Formula	Case	Method	Remark	Result
amorphous In-Ga-Zn oxide (In:Ga:Zn = 3:2:1)	O atom (bonded to 3 In; 3.77 Å from the defect) at an O vacancy holding two H (charge 0; as two H on metals; the missing O was bonded to 3 In and 1 Ga; nearest metals In at 2.1 Å, Ga at 2.2 Å, In at 2.4 Å, In at 2.4 Å and Ga at 3.7 Å)	LAK on r²SCAN geometries	such values missed their lab check; a learned potential made the glass	quadrupole coupling C_Q of ¹⁷O 2.30 MHz
amorphous indium-gallium oxide (2:1 In:Ga)	O atom (bonded to 2 In and 1 Ga; 2.76 Å from the defect) at interstitial H (charge -1; as a hydroxyl; nearest metals In at 2.5 Å, Ga at 2.7 Å, In at 2.8 Å, In at 2.8 Å and Ga at 2.9 Å)	LAK on r²SCAN geometries	such values missed their lab check; a learned potential made the glass; it may ionize in a larger cell; metals trap two of the electrons, and in HSE06 such forms are almost never as stable as charge +1; includes a lasting rearrangement of the glass	quadrupole coupling C_Q of ¹⁷O 3.67 MHz
amorphous Ga-Zn oxide (Ga:Zn = 5:1)	O atom (bonded to 2 Ga and 1 Zn; 2.73 Å from the defect) at interstitial H (charge -1; as H on metal; nearest metals Zn at 1.6 Å, Ga at 1.8 Å, Ga at 2.7 Å, Ga at 2.8 Å and Ga at 2.8 Å)	LAK on r²SCAN geometries	such values missed their lab check; a learned potential made the glass; usually not the lowest form at this charge	quadrupole coupling C_Q of ¹⁷O 5.36 MHz
a-InGaZnO4 at a low density of 5.53 g/cm³	O atom (bonded to 2 In and 1 Ga; 3.10 Å from the defect) at an O vacancy holding one H (charge -1; as H on metal; the missing O was bonded to 3 In and 1 Zn; nearest metals Zn at 2.1 Å, In at 2.3 Å, In at 2.5 Å, In at 2.5 Å and In at 2.8 Å)	r²SCAN	such values missed their lab check; a learned potential made the glass; it may ionize in a larger cell; metals trap two of the electrons, and in HSE06 such forms are almost never as stable as charge +1	quadrupole coupling C_Q of ¹⁷O 5.30 MHz; field-gradient asymmetry η 0.18
amorphous indium-gallium oxide (1:1 In:Ga)	O atom (bonded to 1 In and 2 Ga; 2.91 Å from the defect) at an O vacancy holding two H (charge +2; as one H on metal and a hydroxyl; the missing O was bonded to 3 Ga; nearest metals Ga at 1.9 Å, Ga at 2.0 Å, Ga at 2.4 Å, In at 3.3 Å and Ga at 3.3 Å)	HSE06 on r²SCAN geometries	such values missed their lab check; a learned potential made the glass	quadrupole coupling C_Q of ¹⁷O 6.11 MHz
amorphous indium-zinc oxide (1:1 In:Zn)	O atom (bonded to 1 In and 3 Zn; 3.88 Å from the defect) at interstitial H (charge -1; as a hydroxyl; nearest metals Zn at 2.6 Å, Zn at 2.6 Å, In at 2.7 Å, In at 2.7 Å and Zn at 3.0 Å)	r²SCAN	such values missed their lab check; a learned potential made the glass; it may ionize in a larger cell; metals trap two of the electrons, and in HSE06 such forms are almost never as stable as charge +1; includes a lasting rearrangement of the glass	quadrupole coupling C_Q of ¹⁷O -1.75 MHz; field-gradient asymmetry η 0.12
amorphous gallium-zinc oxide (2:1 Ga:Zn)	O atom (bonded to 1 Ga and 3 Zn; 3.51 Å from the defect) at an O vacancy (charge 0; the missing O was bonded to 2 Ga and 1 Zn; nearest metals Ga at 1.5 Å, Ga at 1.5 Å, Zn at 2.3 Å, Ga at 2.9 Å and Ga at 3.3 Å)	r²SCAN	such values missed their lab check; a learned potential made the glass	quadrupole coupling C_Q of ¹⁷O 2.75 MHz; field-gradient asymmetry η 0.88
amorphous Ga2O3	O atom (bonded to 3 Ga at 1.82 to 1.94 Å), melt-quench model no. 7, without defects	LAK on r²SCAN geometries	such values missed their lab check; a learned potential made the glass	quadrupole coupling C_Q of ¹⁷O 4.84 MHz
amorphous Ga-Zn oxide (Ga:Zn = 1:2)	O atom (neighbours Ga at 1.83 Å (which has 4 O), Ga at 1.84 Å (4 O), Zn at 2.13 Å (4 O); 3.5 Å from the defect) at an O vacancy (charge +2; the missing O was bonded to 1 Ga and 2 Zn; nearest metals Ga at 1.9 Å, Zn at 2.6 Å, Zn at 3.0 Å, Ga at 3.0 Å and Zn at 3.6 Å)	HSE06 on r²SCAN geometries	such values missed their lab check; a learned potential made the glass	quadrupole coupling C_Q of ¹⁷O 5.60 MHz; field-gradient asymmetry η 0.64
amorphous In-Ga-Zn oxide (In:Ga:Zn = 3:1:1)	O atom (neighbours In at 2.08 Å (which has 5 O), In at 2.20 Å (6 O), In at 2.22 Å (5 O), In at 2.34 Å (5 O); 2.47 Å from the defect) at an O vacancy (charge +2; the missing O was bonded to 3 In and 1 Zn; nearest metals In at 2.2 Å, In at 2.4 Å, Zn at 2.7 Å, In at 2.7 Å and Zn at 2.9 Å)	HSE06 on r²SCAN geometries	such values missed their lab check; a learned potential made the glass	quadrupole coupling C_Q of ¹⁷O -2.47 MHz; field-gradient asymmetry η 0.20
amorphous InGaZnO_x (In/Ga/Zn molar ratio 5/1/6)	O atom (bonded to 1 In and 3 Zn at 1.97 to 2.10 Å), melt-quench model no. 5, without defects	r²SCAN with semicore states	such values missed their lab check; a learned potential made the glass	quadrupole coupling C_Q of ¹⁷O -2.88 MHz
amorphous indium-gallium oxide (1:2 In:Ga)	O atom (bonded to 2 In and 1 Ga; 2.06 Å from the defect) at interstitial H (charge -1; as a hydroxyl; nearest metals Ga at 2.5 Å, Ga at 2.6 Å, In at 2.9 Å, In at 3.1 Å and Ga at 3.3 Å)	LAK on r²SCAN geometries	such values missed their lab check; a learned potential made the glass; it may ionize in a larger cell; metals trap two of the electrons, and in HSE06 such forms are almost never as stable as charge +1	quadrupole coupling C_Q of ¹⁷O 3.47 MHz
amorphous indium-gallium oxide (1:5 In:Ga)	O atom (bonded to 3 Ga at 1.91 to 1.94 Å), melt-quench model no. 8, without defects	LAK on r²SCAN geometries	such values missed their lab check; a learned potential made the glass	quadrupole coupling C_Q of ¹⁷O 3.90 MHz
amorphous In-Zn oxide (In:Zn = 1:5)	O atom (bonded to 1 In and 3 Zn; to 1 In and 2 Zn without the defect; 2.71 Å from the defect) at interstitial H (charge +1; as a hydroxyl; nearest metals Zn at 2.2 Å, Zn at 2.4 Å, Zn at 2.6 Å, Zn at 2.7 Å and In at 2.8 Å)	HSE06 on r²SCAN geometries	such values missed their lab check; a learned potential made the glass	quadrupole coupling C_Q of ¹⁷O 2.53 MHz
amorphous indium-zinc oxide (5:1 In:Zn)	O atom (bonded to 3 In and 1 Zn; 3.65 Å from the defect) at an O vacancy (charge +2; the missing O was bonded to 2 In and 1 Zn; nearest metals Zn at 2.3 Å, In at 2.3 Å, In at 2.5 Å, Zn at 3.0 Å and Zn at 3.1 Å)	LAK on r²SCAN geometries	such values missed their lab check; a learned potential made the glass	quadrupole coupling C_Q of ¹⁷O -1.07 MHz
amorphous Ga-Zn oxide (Ga:Zn = 1:1)	O atom (bonded to 3 Ga; 2.71 Å from the defect) at interstitial H (charge -1; as H on metal; nearest metals Zn at 1.7 Å, Zn at 1.7 Å, Ga at 3.1 Å, Ga at 3.2 Å and Ga at 3.4 Å)	r²SCAN	such values missed their lab check; a learned potential made the glass; usually not the lowest form at this charge	quadrupole coupling C_Q of ¹⁷O 5.16 MHz; field-gradient asymmetry η 0.79
amorphous InGaZnO_x (In/Ga/Zn molar ratio 2/1/3)	O atom (bonded to 2 In and 1 Zn; 3.01 Å from the defect) at interstitial H (charge -1; as H on metal; nearest metals Zn at 1.6 Å, In at 1.9 Å, In at 3.1 Å, In at 3.3 Å and Zn at 3.5 Å)	r²SCAN	such values missed their lab check; a learned potential made the glass; usually not the lowest form at this charge	quadrupole coupling C_Q of ¹⁷O 4.71 MHz; field-gradient asymmetry η 0.42
amorphous InGaZnO_x (In/Ga/Zn molar ratio 2/3/1)	O atom (bonded to 1 In and 2 Ga; 2.68 Å from the defect) at an O vacancy holding two H (charge 0; as two H on metals; the missing O was bonded to 1 In and 2 Ga; nearest metals Ga at 2.0 Å, In at 2.1 Å, Ga at 2.5 Å, In at 3.0 Å and Ga at 3.4 Å)	HSE06 on r²SCAN geometries	such values missed their lab check; a learned potential made the glass	quadrupole coupling C_Q of ¹⁷O 5.44 MHz
amorphous indium-zinc oxide (1:2 In:Zn)	O atom (bonded to 2 In and 2 Zn; 3.76 Å from the defect) at interstitial H (charge -1; as H on metal; nearest metals Zn at 1.6 Å, In at 2.2 Å, Zn at 2.4 Å, Zn at 3.1 Å and In at 3.3 Å)	LAK on r²SCAN geometries	such values missed their lab check; a learned potential made the glass; usually not the lowest form at this charge	quadrupole coupling C_Q of ¹⁷O 1.97 MHz
amorphous In2O3	O atom (of a hydroxyl; neighbours In at 2.11 Å (which has 5 O), In at 2.25 Å (4 O), In at 2.46 Å (5 O); H at 1.027 Å; 1.03 Å from the defect) at interstitial H (charge -1; as a hydroxyl; nearest metals In at 2.5 Å, In at 2.7 Å, In at 2.8 Å, In at 2.9 Å and In at 2.9 Å)	HSE06 on r²SCAN geometries	such values missed their lab check; a learned potential made the glass; it may ionize in a larger cell; metals trap two of the electrons, and in HSE06 such forms are almost never as stable as charge +1; includes a lasting rearrangement of the glass; the sign means little, as η is near 1	quadrupole coupling C_Q of ¹⁷O -3.21 MHz; field-gradient asymmetry η 0.89
amorphous InGaZnO_x (In/Ga/Zn molar ratio 5/1/3)	O atom (bonded to 3 In and 1 Zn at 1.97 to 2.25 Å), melt-quench model no. 5, without defects	r²SCAN with semicore states	such values missed their lab check; a learned potential made the glass	quadrupole coupling C_Q of ¹⁷O -1.94 MHz
amorphous In-Zn oxide (In:Zn = 2:1)	O atom (bonded to 3 In and 1 Zn; 3.21 Å from the defect) at an O vacancy holding two H (charge 0; as two H on metals; the missing O was bonded to 4 In; nearest metals In at 2.1 Å, In at 2.3 Å, In at 2.4 Å, In at 2.8 Å and Zn at 3.7 Å)	LAK on r²SCAN geometries	such values missed their lab check; a learned potential made the glass; the sign means little, as η is near 1	quadrupole coupling C_Q of ¹⁷O -1.42 MHz
amorphous indium-gallium oxide (3:1 In:Ga)	O atom (bonded to 2 In and 2 Ga; 3.38 Å from the defect) at an O vacancy (charge +2; the missing O was bonded to 2 In and 1 Ga; nearest metals In at 2.3 Å, Ga at 2.3 Å, In at 2.4 Å, Ga at 3.2 Å and In at 3.4 Å)	HSE06 on r²SCAN geometries	such values missed their lab check; a learned potential made the glass; includes a lasting rearrangement of the glass	quadrupole coupling C_Q of ¹⁷O 2.05 MHz
amorphous InGaZnO_x (In/Ga/Zn molar ratio 4/1/1)	O atom (bonded to 1 In, 1 Ga and 2 Zn at 1.94 to 2.11 Å), melt-quench model no. 6, without defects	LAK on r²SCAN geometries	such values missed their lab check; a learned potential made the glass; the sign means little, as η is near 1	quadrupole coupling C_Q of ¹⁷O 1.49 MHz